[DFT-r2SCAN] Rh-Pd-Ag-Sn compound RhPdAgSn in F-43m: volume-normalised absorption cross-section of a small spherical particle in water over 400–700 nm = 23 μm²/μm³, volume-normalised absorption cross-section of a small spherical particle in water over 700–1350 nm = 7.8 μm²/μm³
[DFT-r2SCAN] Ba-Mg compound BaMg3 in Fm-3m: volume-normalised absorption cross-section of a small spherical particle in water over 400–700 nm = 18 μm²/μm³, volume-normalised absorption cross-section of a small spherical particle in water over 700–1350 nm = 5.7 μm²/μm³
[DFT-r2SCAN] Ti-Nb-Ru compound Ti4NbRu5 in P4/mmm: volume-normalised absorption cross-section of a small spherical particle in water over 400–700 nm = 6.5 μm²/μm³, volume-normalised absorption cross-section of a small spherical particle in water over 700–1350 nm = 3.5 μm²/μm³
[DFT-r2SCAN] Pt3In2Sb in Cmcm: volume-normalised absorption cross-section of a small spherical particle in water over 400–700 nm = 19 μm²/μm³, volume-normalised absorption cross-section of a small spherical particle in water over 700–1350 nm = 5.9 μm²/μm³
[DFT-r2SCAN] Y-Ag-Zn compound YAgZn17 in R3m: volume-normalised absorption cross-section of a small spherical particle in water over 400–700 nm = 8.9 μm²/μm³, volume-normalised absorption cross-section of a small spherical particle in water over 700–1350 nm = 2.9 μm²/μm³
[DFT-r2SCAN] LaRu2Ge2 (lanthanum ruthenium germanide) in I4/mmm: volume-normalised absorption cross-section of a small spherical particle in water over 400–700 nm = 15 μm²/μm³, volume-normalised absorption cross-section of a small spherical particle in water over 700–1350 nm = 7.1 μm²/μm³
[DFT-r2SCAN] AgF6Se in Fm-3m: volume-normalised absorption cross-section of a small spherical particle in water over 400–700 nm = 17 μm²/μm³, volume-normalised absorption cross-section of a small spherical particle in water over 700–1350 nm = 22 μm²/μm³
[DFT-r2SCAN] ScCo2B2 (scandium cobalt boride) in I4/mmm: volume-normalised absorption cross-section of a small spherical particle in water over 400–700 nm = 17 μm²/μm³, volume-normalised absorption cross-section of a small spherical particle in water over 700–1350 nm = 6.3 μm²/μm³